Computed values

Calculations on InAlSe2 in I-42d (at 2 GPa) with r2SCAN meta-GGA yield an electron band mass of 0.32 m_0.
Calculations on Ta₂W₂C₃ in C2/m with HSE06 hybrid DFT yield an E_f of -0.38 eV per atom.
Calculations on MgSnN2O8 in C2/m with MACE-MPA-0+D3(BJ) (machine-learned potential) (remark: without LO-TO splitting) yield a highest phonon wavenumber at q = 0 (without LO–TO splitting) of 1194 cm⁻¹.
Calculations on SnIn₂PbO₆ in R3̄ (at 1.5 gigapascals) with r2SCAN meta-GGA (remark: doubtful) yield a hole conductivity effective mass (directional harmonic mean) of 1.367 m_0.
Calculations on BiBa₄O₆ in R3̄c with DFT-LDA yield a density of states within about 0.4 eV of the Fermi energy of 0.234 states/eV per atom.
With r2SCAN+rVV10, we obtain for MnRe2O8 in P-3m1 (+1.5% biaxial strain in the (0001) plane, other dimensions held) (remark: not the ground state) a net spin moment of 0.45 μ_B/atom.
With r2SCAN meta-GGA, we obtain for WNb₂HfC₃ in R3m a calculated bandgap energy of 0.00 eV.
With PET-MAD-S 1.6 (machine-learned potential), we obtain for AgTa₃ in Pm3̄n a longitudinal acoustic velocity (polycrystalline average) of 3.984 km s⁻¹, a transverse sound velocity vt of the polycrystalline aggregate of 1.819 km s⁻¹ and a Debye temperature (elastic) of 233.9 K.
With DFT-LDA, we obtain for MnNiSi in P63/mmc (at 6 GPa) a mean atomic volume of 10.4 A^3/atom.
Calculations on BeCd₅S₃Te₃ in Cm (-3.6% (001) biaxial strain, out-of-plane dimension fixed) with HSE06 hybrid DFT yield a calculated Eg^dir of 1.773 eV.
Calculations on AlCr₂ScO₆ in R3 (+1.6% uniaxial strain parallel to [0001]) with MGGAC yield a calculated bandgap energy of 3.00 eV.
Calculations on TaTiLuO₆ in P3̄1c (with the lattice vectors of LaTiTaO₆) with HSE06 hybrid DFT yield a calculated Eg^dir of 4.885 eV.
Calculations on MgNaSb in P4/nmm (+2% uniaxial deformation along [110], cell otherwise fixed) with DFT (PBEsol) (remark: doubtful) yield an ε∞ (isotropic average) of 9.481 and a mean long-wavelength refractive index of 3.079.
With r2SCAN meta-GGA, we obtain for RhTa in Pm3̄m (with the lattice vectors of ScRh) a mean nearest-neighbour distance of 2.786 angstrom and a mean bond length between the Ta site and its 8 nearest neighbours of 2.786 angstrom.
Calculations on C₆F₆ in P2₁/c with DFT-LDA yield a calculated bandgap energy of 2.97 eV. Measurements on C6F6 (fluorographene) find an optical gap of 3.1 eV (fluorinated graphene paper, approximate, optical transmission).
With DFT (PBEsol), we obtain for TiRh6Ga in P4/mmm a density of states within about 0.2 eV of the Fermi energy of 0.842 states/eV per atom.